First-principles data

[r2SCAN] Ta₃W in Immm, #71, dilute Si solute: dissolution energy of silicon = -0.47 eV, solution enthalpy ΔH_sol of Si at the solid solubility limit = 1.45 eV, Si-induced volume change per dopant atom = -2.4 Å^3